Computed values

fluorinated α-Al2O3(0001), with 15.3 bridging F per nm², after replacing 4.4 O per nm² by 2 F each, 1.37 nm² cell / r2SCAN+rVV10 (remark: a rebuilt layer, which a real surface needn't reach) / change in the vacuum level from the unmodified surface, with potentials aligned deep in the slab: 0.92 eV
hydroxylated β-Ga2O3(010), with 5.8 terminal OH and 5.8 bridging OH per nm², after replacing 5.8 OH per nm² by Cl, 1.37 nm² cell / RPBE//r2SCAN+rVV10 / change in the vacuum level from the unmodified surface, with potentials aligned deep in the slab: 1.34 eV
initially bare monoclinic ZrO2(-111), after adsorbing 6.8 HF per nm², 1.33 nm² cell / HSE06//r2SCAN+rVV10 (remark: a rebuilt layer, which a real surface needn't reach) / change in the vacuum level from the unmodified surface, with potentials aligned deep in the slab: 0.67 eV
InP(110) slab, initially bare, with F surface coverage of 12.2 atoms per square nanometre, periodic surface cell, 1.47 nm² in area / rev-vdW-DF2//r2SCAN+rVV10 (remark: a rebuilt layer, which a real surface needn't reach; r2SCAN+rVV10 missed its lab check on level shifts) / change in the vacuum level from the unmodified surface, with potentials aligned deep in the slab: 0.89 eV
silicon (111) surface, fully chlorine-terminated with one Cl per top Si atom, after adsorbing 6.9 Cl per nm², periodic surface cell, 1.15 nm² in area / rev-vdW-DF2//r2SCAN+rVV10 (remark: a rebuilt layer, which a real surface needn't reach; r2SCAN+rVV10 missed its lab check on level shifts) / change in the vacuum level from the unmodified surface, with potentials aligned deep in the slab: 0.26 eV
Si0.5Ge0.5(100)-(2×1), each dimer atom carrying one H, after 2.4 HCl per nm² have adsorbed, periodic surface cell, 1.23 nm² in area / RPBE//r2SCAN+rVV10 (remark: a rebuilt layer, which a real surface needn't reach; one random arrangement of the alloy; r2SCAN+rVV10 missed its lab check on level shifts) / change in the vacuum level from the unmodified surface, with potentials aligned deep in the slab: 0.31 eV
F-terminated α-cristobalite SiO2(101) surface (4.9 F/nm²) after adsorption of 1.2 HF molecules per nm², periodic surface cell, 1.63 nm² in area / rev-vdW-DF2//r2SCAN+rVV10 (remark: a rebuilt layer, which a real surface needn't reach) / change in the vacuum level from the unmodified surface, with potentials aligned deep in the slab: -0.22 eV
AlN(10-10), with one NH2 on each top Al and one H on each top N, after replacing 6.5 NH2 per nm² by F, 0.93 nm² cell / rev-vdW-DF2//r2SCAN+rVV10 / change in the vacuum level from the unmodified surface, with potentials aligned deep in the slab: 2.44 eV
initially bare wurtzite ZnO(10-10) after substituting 2 Cl for each of 6.0 O per nm², periodic surface cell, 1.34 nm² in area / r2SCAN+rVV10 / change in the vacuum level from the unmodified surface, with potentials aligned deep in the slab: 1.32 eV
surface formed by adsorbing HCl on bare rutile TiO2(110) at an areal density of 7.8 nm⁻², periodic surface cell, 1.15 nm² in area / rev-vdW-DF2//r2SCAN+rVV10 (remark: a rebuilt layer, which a real surface needn't reach; sensitive to the slab's thickness) / change in the vacuum level from the unmodified surface, with potentials aligned deep in the slab: 1.19 eV
HfO2 (amorphous, initially bare) after 2-for-1 substitution of Cl for O at 7.5 O sites per square nanometer, periodic surface cell, 1.20 nm² in area / r2SCAN+rVV10 (remark: a rebuilt layer, which a real surface needn't reach; one patch of a glass that a learned potential made; the slab may be too thin) / change in the vacuum level from the unmodified surface, with potentials aligned deep in the slab: 2.04 eV
rearranged configuration of a-Si3N4 with surface NH2 and NH after Cl-for-NH2 substitution at 0.9 nm⁻², periodic surface cell, 1.16 nm² in area / r2SCAN+rVV10 (remark: one patch of a glass that a learned potential made) / change in the vacuum level from the unmodified surface, with potentials aligned deep in the slab: 0.17 eV
InGaZnO4 (amorphous, initially bare) after 2-for-1 substitution of F for O at 6.0 O sites per square nanometer, periodic surface cell, 1.16 nm² in area / rev-vdW-DF2//r2SCAN+rVV10 (remark: one patch of a glass that a learned potential made) / change in the vacuum level from the unmodified surface, with potentials aligned deep in the slab: 0.33 eV
HCl-covered GaN(10-10) (3.0 HCl/nm², initially bare), periodic surface cell, 0.99 nm² in area / RPBE//r2SCAN+rVV10 / change in the vacuum level from the unmodified surface, with potentials aligned deep in the slab: 1.14 eV
Br-substituted bixbyite In2O3(111) (initially bare, 3.4 O nm⁻² replaced, 2 Br for each), periodic surface cell, 1.78 nm² in area / r2SCAN+rVV10 (remark: a rebuilt layer, which a real surface needn't reach) / change in the vacuum level from the unmodified surface, with potentials aligned deep in the slab: 1.10 eV
4H-SiC(0001), with one H on each top Si atom, after adsorbing 6.1 H per nm², periodic surface cell, 0.98 nm² in area / r2SCAN+rVV10 (remark: a rebuilt layer, which a real surface needn't reach; on the hexagonally stacked one of this polytype's two terraces; this method missed its lab check on level shifts) / change in the vacuum level from the unmodified surface, with potentials aligned deep in the slab: -0.25 eV